DFT results

When an isolated sheet of ZrHfS4 (in-plane εxx = εyy = +6%) is calculated with DFT (PBE), the E_strain is 72.66 meV/atom and the average in-plane stress (tensile positive) is 4.422 N/m.
We ran rev-vdW-DF2 on tetragonal SnCdO2 in P4mm, tetragonal and found that its theoretical Eg is 0.60 eV.
When rhombohedral sodium tetrachloroindate in R-3m, rhombohedral (at 1.5 GPa) is calculated with DFT (PBEsol), the change in cell volume is -4.077 %.
We ran DFT (r2SCAN) on trigonal SnGaPbH in P3m1, trigonal and found that its lowest q = 0 optical phonon frequency ν_opt (minus sign if imaginary) is -87.19 cm^-1.